Simulation summary

Task: estimate the DFT-r2SCAN result for the interface between TiRe and α-Ga2O3(0001).
Answer: interfacial energy σ -0.59 J m-2

Q: What does DFT-r2SCAN give for the interface between vanadium digermanide and InGaP2(001)?
A: The interfacial energy σ is 0.97 J m-2.